{"formula": "a C vacancy near the interface of SiO2 on 4H-SiC(11-20)", "case": "0.8 Å into the 4H-SiC from interface 2, at a site bonded to 1 O + 3 Si", "xc": "HSE06", "remark": "one site in one model; the defect moves or rebonds away from this site; includes a wider rearrangement of the stack; this method missed its lab check; includes rebonding", "ΔQ = (Σ mi ΔR_i²)^½ between charge states +2 and 0 [amu^½ Å]": 9.5}
{"formula": "B2 CaCd", "sg": "Pm-3m", "case": "r2SCAN structure", "xc": "r²SCAN+SOC", "vF (Fermi-surface average) [×10⁵ m/s]": 8.89}
{"formula": "HCO adsorbed on Mo(110) in the presence of 1.7 preadsorbed ethylbenzene molecules per nm²", "case": "1.75 nm² cell, PhEt: ethylbenzene", "xc": "rev-vdW-DF2", "remark": "this method missed its lab check on clean surfaces; the search may have missed a lower arrangement of the layer; the clean surface's cell may differ in width", "ΔΔE_ads vs. clean surface (positive = weaker binding) [eV]": -0.01}
{"formula": "gaseous P(O)H2", "case": "name: dihydridooxophosphorus", "xc": "B2GP-PLYP-D3(BJ)//ωB97X-D3(BJ)", "remark": "not checked against measurements", "vertical IE [eV]": 9.72, "adiabatic ionization energy (AIE) [eV]": 8.87, "vertical electron affinity EA_v [eV]": 1.30, "adiabatic electron affinity (AEA) [eV]": 1.76, "first VDE of the corresponding monoanion [eV]": 2.15}
{"formula": "amorphous phase of In-Ga-Zn-O with 2:1:3 cation stoichiometry", "case": "Zn atom (neighbours O at 1.89, 1.90, 2.02 and 2.02 Å; nearest metal Ga at 2.88 Å; 2.48 Å from the defect) at interstitial H (charge +1; as a hydroxyl; nearest metals Zn at 2.5 Å, Zn at 2.5 Å, In at 2.7 Å, Zn at 2.7 Å and In at 3.0 Å)", "xc": "r²SCAN", "remark": "such values missed their lab check; a learned potential made the glass", "⁶⁷Zn quadrupole coupling C_Q (eQV_zz/h) [MHz]": -23.8, "η (EFG)": 0.29}
{"formula": "pair of neutral Na and Zn atoms in vacuum", "case": "vs. Ecm, classical scattering on the repulsive part of V(r), lowest state found", "xc": "scalar-relativistic ωB97M-V", "remark": "not checked against measurements", "transport cross-section σtr at E = 100 eV [Å²]": 2.80, "transport cross-section σtr at E = 300 eV [Å²]": 1.64, "transport cross-section σtr at E = 1000 eV [Å²]": 0.774, "transport cross-section σtr at E = 3000 eV [Å²]": 0.354}
{"formula": "osmium (Os)", "sg": "P6_3/mmc, no. 194", "case": "slip by 1/3[-12-10] on the (10-10) plane, ε⊥ = +3% (tension positive), energies as enthalpies at the resulting constant normal stress", "xc": "RPBE on r²SCAN geometries", "remark": "not checked against measurements", "unstable stacking energy, atoms relaxed only perpendicular to the fault plane [mJ/m²]": 984}
{"formula": "magnesium oxide (MgO)", "sg": "Fm-3m, no. 225", "case": "point defect Mn(Mg), charge state 0, 5 unpaired spins, defect concentration 1e20 cm⁻³", "xc": "HSE06 (partly with r²SCAN force constants) + T-matrix and Boltzmann transport", "remark": "the same calculation in r2SCAN missed its lab check; leaves out scattering by the defect's spin or reorientation", "κL at 200 K [W/(m·K)]": 71.0, "κL at 400 K [W/(m·K)]": 34.8, "κL at 600 K [W/(m·K)]": 22.3}
{"formula": "InGaZnO4 (amorphous)", "case": "In atom (with a share of the trapped electrons; neighbours O at 2.11, 2.17 and 2.25 Å; nearest metal Zn at 2.56 Å; 3.93 Å from the defect) at interstitial H (charge -1; as a hydroxyl; nearest metals Ga at 2.3 Å, In at 2.4 Å, Ga at 2.4 Å, Ga at 2.6 Å and In at 3.0 Å)", "xc": "r²SCAN", "remark": "not checked against measurements; a learned potential made the glass; metals trap two of the electrons, and in HSE06 such forms are almost never as stable as charge +1; includes a lasting rearrangement of the glass; without the cell's charged background, about 0.2 eV higher per unit of positive charge; with the core hole its sign may differ", "ΔEB(In 1s, initial state) with respect to the pristine-film In average [eV]": 0.12, "ΔEB(In 1s, initial state) with respect to the same site in the defect-free cell [eV]": 0.09}
{"formula": "the gas-phase reaction Al(CH3CH(CH3)O)(CH3)2 + Si(O)(OSiH3)3 → Al(CH3C(CH3)O)(CH3)2 + Si(OH)(OSiH3)3", "case": "second reactant: a molecular model of a non-bridging oxygen, which is an Si-O radical; surface modeled: silica", "xc": "ωB97X-D3(BJ)", "Hirshfeld atomic charge of aluminum in product 1 [e]": 0.62, "length of the newly formed O–H bond in the second product [Å]": 0.96, "BO_Mayer(O–H) of the new bond in product 2": 0.93, "Hirshfeld charge of the reaction-site O atom in the second product [e]": -0.31}
{"formula": "α-quartz silica", "sg": "P3_221, no. 154", "case": "point defect Fe(Si), charge +1, spin 3/2, about C2 symmetry, nucleus: O with 2 Si at 1.60 to 1.63 Å, 3.5 Å from the atom with the most spin, mean of 2 alike", "xc": "r²SCAN on HSE06 geometries", "e²qQ/h for ¹⁷O [MHz]": -5.18, "site spin magnetisation (Voronoi-cell integration) [electrons]": 0.004}
{"formula": "bare W(110)", "case": "reaction AlMe2(OiPr) → AlC4H10O* + CH3* (AlMe2(OiPr) = isopropoxodimethylaluminium) at a full inhibitor layer of acetic acid (bound by AcOH → C2H3O2* + ½ H2; 7.4 per nm²), 1.48 nm² cell, gas at 10 Pa", "xc": "transition-state theory on optB88-vdW//r²SCAN+rVV10", "remark": "not checked against measurements; from a constrained structure, not a true saddle; with estimated vibrations", "log10 of the rate constant from the adsorbed state in s⁻¹ at 250 °C": -63.1}